Relaxed structures from a DFT study of N on O's site near the interface of amorphous Al2O3 on amorphous In3GaZn2O8

They can include metastable forms and reference structures, such as a clean host or a free molecule. Learned potentials proposed many of the starting structures, and made any amorphous part.

A periodic cell (Al104Ga20In60NO315Zn40, charge +1), relaxed in HSE06:
540
Lattice="11 11 0 -11 11 0 0 0 26.1985" pbc="T T T"
O -3.464 9.448 0.24
O 0.345 10.077 0.195
O 0.336 21.028 0.206
O 7.546 9.468 0.256
In -2.722 3.518 0.406
In -2.785 14.531 0.39
O 5.499 7.182 0.537
O -5.462 7.151 0.627
In 2.591 3.737 0.655
In 2.579 14.757 0.652
Zn -4.058 11.215 0.798
Zn 6.955 11.235 0.834
Zn -7.393 11.319 0.788
Zn 3.605 11.357 0.771
O -1.745 5.178 1.026
O -1.774 16.173 1.005
Ga -5.269 16.313 1.016
Ga -5.254 5.271 1.073
In 3.455 7.479 1.083
O 1.314 7.716 1.119
In -1.619 9.091 1.088
O -4.996 14.184 1.106
In 3.47 18.442 1.106
O 1.316 18.683 1.14
In -1.606 20.079 1.074
O 5.999 14.21 1.171
O 3.868 5.224 1.399
In 0.121 6.003 1.431
O 3.868 16.211 1.43
In 0.094 16.989 1.405
Zn 0.079 2.411 1.625
Zn 0.045 13.414 1.589
O -1.791 2.257 1.724
O 3.269 9.684 1.735
O -1.827 13.268 1.696
O -7.726 9.648 1.754
Zn 1.334 9.741 1.944
O -7.69 13.025 1.914
O 3.295 13.049 1.92
Zn -9.663 9.682 1.956
O 1.065 3.975 2.278
O 1.03 14.986 2.254
O -1.524 7.488 2.402
O -5.133 11.129 2.42
O 5.856 11.132 2.441
O -1.54 18.484 2.399
O -2.142 10.506 2.569
O 8.859 10.501 2.566
O -10.12 11.784 2.567
O 0.858 11.805 2.567
Zn -2.521 5.729 2.729
O -4.482 16.686 2.72
Zn -2.54 16.729 2.71
O -4.457 5.667 2.768
In -5.624 13.129 2.755
In 5.352 13.128 2.789
O 3.923 7.273 3.133
O -7.088 7.251 3.164
Zn 4.135 5.17 3.401
Zn 4.119 16.175 3.436
Ga -0.677 11.091 3.503
Ga 10.334 11.087 3.483
Ga -8.639 12.531 3.478
Ga 2.339 12.547 3.472
Zn -2.123 13.712 3.531
Zn -2.116 2.71 3.553
O 0.588 6.504 3.607
In -6.75 9.423 3.599
O 0.253 9.447 3.623
In 4.267 9.457 3.567
O 0.564 17.497 3.612
O 0.246 20.434 3.633
O -3.834 12.96 3.948
O -1.546 4.495 4.027
O 7.166 12.964 3.956
O -1.569 15.5 4.013
Ga -0.786 7.734 4.111
Ga -0.803 18.728 4.11
O -4.866 8.93 4.198
O 6.138 8.935 4.181
In -3.75 10.701 4.153
In 7.259 10.704 4.16
O -6.258 14.502 4.155
O 4.733 14.511 4.194
In 0.663 4.436 4.313
Zn 2.338 7.102 4.295
O -7.474 11.332 4.292
O 3.519 11.356 4.281
In 0.639 15.436 4.31
Zn 2.304 18.094 4.301
O -0.956 1.464 4.612
In -4.565 6.903 4.592
In 6.42 6.912 4.571
O -0.966 12.483 4.614
O 2.688 5.268 4.825
O 2.655 16.262 4.843
O 1.777 2.575 4.88
O 1.764 13.588 4.879
O -2.452 7.143 4.995
O -2.471 18.142 4.993
O -8.074 8.688 5.237
O 2.955 8.709 5.221
Zn 1.193 9.493 5.37
Zn 1.169 20.483 5.395
O -2.185 10.179 5.588
O 8.801 10.172 5.602
In -4.7 13.89 5.605
In 6.313 13.895 5.62
O -4.136 5.004 5.692
O -4.163 16.008 5.665
O -0.157 8.11 5.884
O -0.181 19.101 5.893
Zn -6.675 11.514 6.048
O -4.652 11.503 5.993
Zn 4.314 11.531 6.039
O 6.328 11.496 5.989
In -2.056 15.995 6.045
In -2.03 4.983 6.058
In 3.108 3.888 6.222
In 3.111 14.885 6.227
O 0.124 4.865 6.285
O -5.841 6.938 6.271
O 5.186 6.983 6.281
O 0.089 15.864 6.287
Zn 1.163 1.584 6.517
In 9.155 12.047 6.481
In -1.868 12.057 6.48
Zn 1.148 12.602 6.51
O -6.489 13.402 6.604
O 4.52 13.408 6.621
O -2.884 2.947 6.748
O -2.9 13.964 6.744
In -2.121 8.414 6.829
O 1.176 10.671 6.85
In -2.142 19.411 6.83
O -9.84 10.653 6.879
Zn 0.375 6.588 7.058
In -7.121 8.249 7.126
In 3.894 8.291 7.119
Zn 0.359 17.583 7.065
Zn -5.147 5.474 7.319
Zn -5.156 16.483 7.299
O -0.401 2.026 7.489
O -0.414 13.034 7.485
O -1.648 6.42 7.633
O -6.683 10.276 7.592
O 4.295 10.332 7.62
O -1.677 17.43 7.633
O 2.118 2.822 7.742
O 1.79 7.787 7.842
O 2.12 13.819 7.755
O 1.773 18.763 7.872
O -3.822 8.745 7.97
O 7.173 8.778 7.994
In -4.567 10.76 7.997
In 6.43 10.783 8.001
O 4.157 4.725 8.067
O 4.16 15.717 8.095
Ga 0.923 9.483 8.196
Ga 0.933 20.475 8.241
O -2.654 11.574 8.402
O 8.354 11.567 8.395
In -7.015 13.544 8.703
In 4.001 13.549 8.708
O -0.821 9.148 8.753
In -3.255 13.793 8.838
In 7.779 13.77 8.847
O -0.82 20.164 8.816
O -4.18 4.815 8.919
O -5.068 12.723 8.921
O 5.943 12.717 8.939
O -4.196 15.832 8.912
In 0.367 3.005 9.098
In 0.339 14.012 9.094
Zn -2.365 5.588 9.237
O -6.634 8.022 9.233
O 4.359 8.079 9.226
Zn -2.391 16.616 9.243
O -1.565 3.833 9.697
O -1.591 14.858 9.712
Zn 2.257 7.531 9.778
O 1.825 9.683 9.811
In -7.035 10.09 9.847
In 3.942 10.142 9.849
Zn 2.256 18.502 9.823
In -4.445 8.151 9.871
In 6.541 8.177 9.879
O -9.172 9.642 9.853
In 4.793 5.233 10.028
O -7.701 12.04 9.958
O 3.247 12.112 10.057
In 4.815 16.209 10.055
O -4.919 10.18 10.164
O 6.031 10.2 10.214
In -1.796 11.126 10.214
In 9.296 11.072 10.159
O -0.109 1.309 10.337
Ga -0.879 8.08 10.302
O -0.169 12.331 10.341
O 1.811 3.792 10.351
O -2.511 7.201 10.391
O 1.774 14.716 10.404
O -2.515 18.215 10.409
Ga -0.858 19.059 10.357
O 0.501 6.949 10.585
Zn 1.459 11.444 10.634
O 0.504 17.895 10.622
Zn -9.442 11.465 10.671
O -6.418 14.289 10.718
O 4.607 14.264 10.725
Zn -5.101 12.664 10.923
O -3.085 12.726 10.881
O 7.974 12.658 10.884
O 3.184 6.351 11.006
Zn 5.97 12.681 10.951
O -5.006 6.516 11.136
O 5.979 6.538 11.117
O 3.189 17.302 11.061
O -1.178 9.539 11.498
Ga 2.963 13.725 11.539
O -1.173 20.52 11.531
Ga -8.047 13.888 11.599
In 1.378 5.364 11.78
In 1.399 16.297 11.832
In -1.765 2.938 11.864
In -1.848 14.033 11.856
O -7.284 9.56 12.022
Zn -3.137 6.391 12.129
O 3.673 9.557 12.082
In 4.436 7.543 12.249
Zn -3.178 17.467 12.155
In -6.538 7.511 12.265
O -8.89 12.399 12.302
O -0.12 3.942 12.384
O 2.026 12.259 12.353
O -0.177 14.959 12.455
O -3.04 4.527 12.585
O -4.79 8.571 12.689
O 6.209 8.567 12.704
O 5.33 12.232 12.719
O -5.662 12.262 12.711
O -3.006 15.624 12.7
Zn -5.496 10.368 12.821
Zn 5.58 10.358 12.778
O 2.858 15.047 12.838
O 2.845 4.206 12.858
O -0.95 1.413 13.322
Ga -1.093 8.984 13.28
O -1.085 12.451 13.267
Ga -1.104 20.007 13.321
O -2.313 7.602 13.477
O -2.332 18.62 13.524
Ga 0.87 1.513 13.615
In 2.37 9.917 13.592
Ga 0.714 12.623 13.573
In -8.543 9.47 13.665
O 0.731 5.812 13.832
O 0.68 8.571 13.757
O 0.604 19.453 13.781
O 0.792 16.767 13.912
O 3.679 7.015 14.025
O 3.405 18.525 13.994
Al -0.039 4.274 14.093
Zn 3.951 5.004 14.14
Ga 5.917 13.036 14.245
Ga -5.185 13.152 14.214
O 5.709 14.877 14.239
O -5.364 15.005 14.241
Al -0.1 15.314 14.166
Al -3.44 4.207 14.273
Al -3.536 15.256 14.334
Zn 3.902 15.487 14.277
O 7.721 13.405 14.48
O -3.36 13.473 14.519
In -3.913 8.479 14.57
In 7.083 8.489 14.606
O -9.605 11.02 14.57
O -4.668 10.42 14.682
O 6.365 10.452 14.695
O 0.92 14.026 14.729
O 0.934 2.965 14.752
O -1.574 9.947 14.814
O 9.408 9.957 14.849
N 1.208 11.235 14.848
Al 0.756 7.157 14.873
Al 0.735 18.123 14.947
O -1.558 4.519 14.967
In -1.895 12.092 15.189
In 9.178 12.099 15.228
O -1.5 15.484 15.239
O -3.722 5.685 15.353
O 3.003 9.217 15.527
O -3.695 16.687 15.452
O -7.974 9.356 15.732
O -0.793 7.266 15.803
Al 3.662 7.514 15.812
Al -7.377 7.604 15.835
Al -2.018 5.957 15.925
O -5.402 7.643 15.937
O 2.018 11.965 15.909
O -5.79 12.583 15.914
O 4.049 16.696 15.866
O -0.786 18.269 15.897
O 5.621 7.645 15.982
O 5.284 12.56 15.982
O 4.065 5.717 16.144
O 1.916 6.8 16.114
Al -2.031 17.009 16.077
O 1.926 17.811 16.177
Al -1.269 8.94 16.263
Al -9.188 10.543 16.272
Al -4.881 11.07 16.274
Al 6.198 11.057 16.314
Al -1.244 19.98 16.317
O 2.946 3.499 16.426
Al -5.235 5.818 16.387
Al 1.838 10.245 16.36
O 3.008 14.415 16.365
Al 1.229 2.676 16.51
Al 5.783 5.81 16.482
Al 1.248 13.589 16.456
O 8.081 8.427 16.634
O -2.94 8.454 16.599
O -0.584 13.022 16.64
O -0.614 2.089 16.691
Al 2.407 16.128 16.667
Al 2.389 5.17 16.764
O -3.193 11.405 16.764
O 7.868 11.391 16.819
O -9.004 12.149 16.926
O 0.277 20.739 16.934
O 0.272 9.614 17.016
Al 4.556 13.825 17.028
Al -6.493 13.869 16.972
O 0.677 15.295 17.041
O 0.614 4.321 17.118
Al -1.179 14.597 17.272
O -5.22 15.116 17.267
O 5.724 15.16 17.262
Al -1.204 3.587 17.44
O -5.517 9.841 17.381
O 5.51 9.836 17.383
O -2.112 5.159 17.506
Al -4.483 8.263 17.472
Al 6.539 8.26 17.505
O -2.077 16.171 17.655
O -7.171 7.74 17.827
O -2.877 13.871 17.821
O 3.749 7.837 17.867
O 8.046 13.887 17.855
O -4.387 6.398 17.957
O 2.658 10.445 18.035
O -4.386 17.398 18.008
Al -3.725 4.46 18.115
O -8.424 10.267 18.218
Al -3.707 15.398 18.151
Al -6.94 9.397 18.312
Al -3.075 12.216 18.32
Al 4.109 9.454 18.354
Al 7.931 12.233 18.367
O 1.453 13.312 18.445
O 2.548 16.284 18.418
O 2.496 5.362 18.516
O -6.794 13.001 18.461
O 4.181 12.952 18.524
Al -8.477 12.152 18.73
Al 0.824 20.641 18.667
Al 0.702 9.581 18.756
O 1.424 2.596 18.895
Al 2.669 17.957 18.898
Al 2.706 7.005 19.014
Al 2.598 12.061 18.982
Al 1.065 15.385 18.985
Al 1.07 4.395 19.112
O -0.663 14.472 19.11
O 1.305 19.011 19.131
O -0.82 3.508 19.236
O 1.319 8.039 19.244
O -4.198 8.548 19.227
O -4.513 11.621 19.165
O 6.476 11.605 19.178
O 6.787 8.545 19.261
O -1.639 11.843 19.318
O -0.86 20.115 19.264
O -0.909 9.088 19.374
O 9.332 11.907 19.395
Al -0.085 12.792 19.416
O 0.05 16.777 19.431
O -0.004 5.778 19.49
Al -0.115 1.871 19.588
O -10.226 11.215 19.583
O 0.857 11.15 19.581
Al -3.82 6.82 19.686
Al -3.798 17.816 19.706
O -3.513 4.756 19.873
O -3.5 15.714 19.89
Al -1.566 16.052 19.869
Al -0.354 18.461 19.889
Al -1.597 5.043 20.008
Al -0.396 7.431 19.986
Al 5.117 12.523 20.038
Al -5.934 12.553 19.971
O -2.085 17.818 20
O -2.122 6.814 20.085
O -6.505 9.371 20.109
O 4.501 9.414 20.134
Al -4.665 9.998 20.265
Al 6.376 10.005 20.314
Al -1.582 10.378 20.32
Al 9.489 10.371 20.273
O -7.68 11.906 20.416
O 3.399 17.782 20.49
O 3.445 6.812 20.605
O 3.371 11.86 20.558
O 1.863 15.23 20.775
O -5.102 6.404 20.854
O 5.938 6.386 20.888
O 1.796 4.367 20.956
O -5.104 13.831 20.983
O 5.921 13.85 20.986
O -3.091 10.227 21.083
O 7.979 10.217 21.069
O 0.505 12.915 21.145
O 0.425 1.901 21.327
Al -6.23 7.767 21.261
Al -4.865 15.625 21.327
Al 6.122 15.661 21.32
Al 4.855 7.755 21.35
O -5.467 11.368 21.364
O 5.611 11.377 21.428
Al -7.225 10.505 21.461
Al -10.047 11.185 21.472
Al 0.923 11.219 21.548
Al 2.915 16.466 21.543
O -8.926 9.814 21.553
O 2.003 9.827 21.574
Al 3.764 10.373 21.601
O -1.195 15.647 21.565
O 0.109 18.455 21.604
O -1.172 4.641 21.676
Al 2.933 5.52 21.687
O 0.101 7.44 21.684
O -0.589 21.404 21.75
O -0.646 10.476 21.783
O -4.901 8.789 21.936
O 6.173 8.817 21.956
Al 1.36 14.108 22.047
Al 1.357 3.11 22.11
O 4.332 4.562 22.23
O 4.351 15.603 22.165
Al -4.507 12.656 22.316
Al 6.511 12.713 22.333
Al 1.644 8.196 22.413
Al 1.673 19.131 22.37
Al 0.047 16.767 22.461
Al 0.107 5.757 22.565
O -7.421 8.191 22.58
O 3.639 8.441 22.559
Al -3.539 9.567 22.654
Al 7.554 9.61 22.663
O -2.847 13.288 22.682
O 8.165 13.308 22.723
O 1.831 17.238 22.699
O -3.837 4.865 22.836
O 1.894 6.38 22.832
O -3.841 15.854 22.833
Al -2.189 15.131 22.95
Al -2.199 4.1 23.011
O -8.271 13.385 23.021
O 2.761 13.513 23.009
O -7.049 10.886 23.284
O 3.975 10.982 23.334
O 0.556 15.024 23.272
O 0.662 4.081 23.365
Al -0.681 9.959 23.447
O 1.041 11.547 23.405
Al -0.547 20.994 23.443
O -2.116 8.87 23.457
O -4.045 11.063 23.542
O -10.006 11.371 23.457
Al -6.884 14.362 23.511
Al 4.15 14.475 23.523
O -2.037 19.915 23.477
O 7.04 11.11 23.594
O -5.441 13.361 23.687
O 5.576 13.423 23.702
O -1.246 16.887 23.709
O -1.201 5.885 23.797
O 4.999 6.549 23.913
O 0.689 8.876 23.866
Al -8.375 11.823 23.887
Al 2.666 11.971 23.893
O 0.722 19.76 23.854
O -6.052 6.366 24.129
Al -6.9 7.847 24.21
Al 4.117 7.988 24.196
Al -4.498 16.8 24.201
Al -4.487 5.737 24.253
Al -5.632 10.765 24.343
Al 8.527 12.486 24.279
Al -2.424 12.574 24.264
Al -1.814 7.364 24.431
Al 5.412 10.861 24.371
Al -1.787 18.381 24.398
O -1.185 11.321 24.541
O -1.652 3.36 24.622
O 9.82 11.312 24.584
O -1.683 14.368 24.585
O -5.656 9.054 24.796
O 5.363 9.153 24.814
O -3.487 18.141 24.818
O -3.499 7.091 24.856
Al 0.062 14.816 24.932
Al 0.076 3.826 24.985
O 2.778 8.079 25.317
Al 0.531 11.594 25.32
O -7.009 14.364 25.294
O 3.999 14.406 25.306
Al 0.519 0.576 25.376
O 2.783 19.002 25.35
O -4.415 4.583 25.59
Al 0.974 8.434 25.622
O -8.662 11.577 25.563
O 2.34 11.644 25.55
O -3.553 12.787 25.626
Al -5.341 13.539 25.576
Al 5.688 13.621 25.61
O -4.454 15.674 25.566
Al 0.986 19.37 25.62
O 7.458 12.794 25.674
O -0.79 7.813 25.778
Al -4.5 8.193 25.832
Al 6.516 8.237 25.803
O -5.828 11.726 25.825
O 0.408 13.303 25.83
O -0.775 18.746 25.786
O 0.459 2.302 25.863
O 5.185 11.8 25.854
O 1.006 15.91 25.942
O 1.021 4.921 25.992
